First-principles data

Q: What does r2SCAN+U give for NaFeGe2O6 (C2/c)?
A: The net magnetic moment μ is 0.00 Bohr magnetons per atom.

Q: What does r2SCAN give for Sc3Mg3IrGe2 (P-62m)?
A: The electronic DOS at the Fermi energy is 0.48 per eV per atom.

Q: What does r2SCAN give for SrSi(PO4)2 (C2/m)?
A: The electron effective mass along a direction 17° from [100] is 0.56 m0 and the electron effective mass perpendicular to that direction is 0.50 m0.

Task: estimate the r2SCAN result for Sc3NiRh2Sn3 (P-62m).
Answer: V_zz(Sc) 2.44 ×10²¹ V/m², electric field gradient asymmetry η at the scandium nucleus 0.29, Sc quadrupolar coupling magnitude 13.0 MHz, highest NQR transition frequency for Sc 2.76 MHz, V_zz(Ni) 5.01 ×10²¹ V/m² and electric field gradient asymmetry η at the nickel nucleus 0.00

Task: estimate the r2SCAN result for TiIrGa (P-62m).
Answer: calculated energy gap including spin-orbit interaction 0.00 eV

Q: What does r2SCAN+rVV10 give for Cs2Sc2NpTe6 (C2/m)?
A: The net magnetic moment μ is 0.00 Bohr magnetons per atom.

Q: What does r2SCAN give for Y2Ni4Al5 (Fmmm)?
A: The average volume per atom is 16.2 Å3/atom.

Task: estimate the r2SCAN+U result for Na2FeU2(C2O4)6·4H2O (P-1).
Answer: distance between the nearest hydrogen and oxygen atoms 0.97 Å, distance between the nearest carbon and oxygen atoms 1.23 Å, distance between the nearest iron and oxygen atoms 2.12 Å, distance between the nearest sodium and oxygen atoms 2.32 Å and distance between the nearest uranium and oxygen atoms 2.35 Å